Task: estimate the HSE06 (partly with r²SCAN force constants) + T-matrix and Boltzmann transport result for the Sb(As) defect in ZB indium arsenide (electrically neutral, 1x10^20 defects/cc) (remark: the same calculation in r2SCAN missed its lab check).
Answer: ⟨τph-def⁻¹⟩ at 0.5 THz (mass difference only) 0.0096 ns⁻¹, ⟨τph-def⁻¹⟩ at 1 THz (mass difference only) 0.27 ns⁻¹, ⟨τph-def⁻¹⟩ at 1.5 THz (mass difference only) 4.3 ns⁻¹ and ⟨τph-def⁻¹⟩ at 2 THz (mass difference only) 2.6 ns⁻¹

Task: estimate the r²SCAN-D4//PBE0-D3(BJ) result for the gas-phase reaction [LuH3]2 → 2 LuH3 (remark: not checked against measurements).
Answer: Δ_dissH(298 K) 285.2 kJ/mol

Task: estimate the r²SCAN+rVV10 result for the reaction O-H* + Si2H6 → O-SiH3* + SiH4 (first ligand exchange) on α-Al2O3(0001), hydroxylated, 15.3 bridging OH groups/nm² (surface cell area 1.37 nm²).
Answer: Si-O bond length of the newly formed bond in the product 1.70 Å

Q: What does DD-PBE0 on r²SCAN geometries give for interstitial Al in amorphous Si4O5N2 (q = +1, midgap Fermi level, mean over the most stable site in each supercell) (remark: not checked against measurements; a learned potential made the glass)?
A: The formation energy with μ_Al set to the energy of an isolated Al atom is -3.55 eV.

Task: estimate the r²SCAN+rVV10 result for OH adsorbed on β-Si3N4(0001) with 6.0 OH and 6.0 NH per nm² (molecularly adsorbed at 0.67 per nm²) (remark: a self-trapped state could be lower; the gap nearly closes, so it's sensitive to the cell and method; the surface is metastable, as it has a lower form; at best metastable, as a reacted form is lower in r2SCAN+rVV10).
Answer: nonlocal vdW term of the adsorption energy -0.08 eV, adsorption-induced change in zero-point energy 0.15 eV and highest-frequency harmonic mode of the adsorbate 3824 cm^-1

Q: What does ωB97M-V/SMD//B3LYP-D4 with 12 explicit outer waters plus a DLPNO-CCSD(T) correction found without them give for the aqueous equilibrium [TaOF3(OH)(H2O)]⁻ + HF ⇌ [TaF4(OH)2]⁻ + H2O (remark: not checked against measurements, and ωB97M-V/SMD's mean absolute error on binding constants is 1.8 log units)?
A: The decadic logarithm of Keq at 25 °C is 0.0.

Q: What does CCSD(T) with measured sublimation enthalpies give for the reaction Rh(Me-amd)(CO)2(g) → Rh(s) + CH3NCCH2(g) + HCN(g) + 2 CO(g) + 3/2 H2(g) (Me-amd: N,N'-dimethylacetamidinate)?
A: The ΔHr at 298 K is 3.34 eV.

Task: estimate the r²SCAN+rVV10 result for acetic acid adsorbed on chlorinated rutile TiO2(110), with 2.6 terminal Cl and 2.6 bridging Cl per nm² (molecularly adsorbed at 0.87 per nm²).
Answer: E_def(surface) 0.51 eV, E(adsorbate in adsorbed geometry) − E(relaxed free adsorbate) 0.34 eV, adsorbate-surface interaction energy E_int at the adsorbed geometry -2.58 eV and nonlocal vdW term of the adsorption energy -0.40 eV